crystal & space group & functional & remark & excess enthalpy over a mechanical mixture of Fm-3m GaTe and Fm-3m AlTe [meV/atom] \\
\hline
GaAl$_{3}$Te$_{4}$ & Pm-3m & DFT-PBEsol & doubtful & -5.939 \\